Simulation summary

formula & symmetry & system & expt. & functional & remark & result \\
\hline
CdGa2O4 & R3m & - & CdGa2O4 (spinel, Fd-3m): density = 6.62 g/cm³ (X-ray density) & HSE06 & - & cell parameter a 6.072 angstrom; cell length c 60.16 angstrom; D$_{calc}$ 6.554 g/cm^3; average nearest-neighbor distance ⟨d$_{NN}$⟩ 1.987 angstrom \\
orthorhombic FePtPd$_3$Ir$_3$ & Pmm2, orthorhombic & - & - & r2SCAN & - & near-Fermi-level density of states (DOS, window half-width ≈ 0.2 eV) 0.984 states/eV per atom; electron spin polarization in an energy window around E$_F$ 0.21 %; maximum local spin moment 3.371 Bohr magnetons \\
monoclinic TiAu$_6$Sn & C2/m, monoclinic & (001)-plane biaxial strain: +2.25% & - & r2SCAN & - & calculated bandgap energy 0.00 eV \\
tetragonal FePt$_2$Ni & P4/mmm, tetragonal & (001)-plane biaxial strain: -1.5% & - & LDA (VWN) & - & magnetic moment 1.13 Bohr magnetons per atom \\
monoclinic MgSn$_2$ZnTe$_4$ & P2/m, monoclinic & - & - & PBEsol & - & formation energy -0.36 eV per atom \\
triclinic Cu$_3$AgGe$_2$S$_4$Se$_2$ & P1, triclinic & - & - & LDA & doubtful: the gap is so narrow that the bands may be inverted & hole effective mass (harmonic mean over directions) 0.174 mₑ \\
orthorhombic Cd$_3$Hg$_2$S$_5$ & Imm2, orthorhombic & - & - & HSE06 & - & cell parameter a 4.178 angstrom; unit-cell edge length b 20.87 angstrom; cell length c 5.910 angstrom; D$_{calc}$ 5.793 g/cm^3; average nearest-neighbor distance ⟨d$_{NN}$⟩ 2.554 angstrom; shortest bond length from S to its first coordination sphere 2.551 angstrom \\
TiMoSi6C8 & R3m & - & - & GFN1-xTB (tight binding) & - & calculated bandgap energy 0.00 eV \\
tetragonal Y$_2$Pb & P4/nmm, tetragonal & - & - & PBEsol & - & polycrystalline shear modulus in the Voigt-Reuss-Hill approximation 36.06 GPa; E$_{VRH}$ 89.75 GPa; second-order elastic constant C$_{11}$ 90.19 GPa; second-order elastic constant C$_{12}$ 44.29 GPa; second-order elastic constant C$_{13}$ 31.31 GPa; second-order elastic constant C$_{33}$ 136.4 GPa \\
hexagonal SrHfO$_3$ & P6$_3$mc, hexagonal & at 15 GPa & SrHfO3 (cubic perovskite, Pm-3m) at ambient pressure: band gap = 6.1 eV & HSE06 & - & calculated bandgap energy 3.99 eV \\
cubic Cu$_7$Pb & Fm-3m, cubic & - & - & GFN1-xTB (tight binding) & - & polycrystalline shear modulus in the Voigt-Reuss-Hill approximation 21.93 GPa; E$_{VRH}$ 59.79 GPa; second-order elastic constant C$_{11}$ 90.35 GPa; second-order elastic constant C$_{12}$ 64.17 GPa; second-order elastic constant C$_{44}$ 30.98 GPa; ν$_{VRH}$ 0.363 \\
rhombohedral CdPbSSe & R3m, rhombohedral & - & - & r2SCAN & - & mean atomic volume 31.7 Å³/atom \\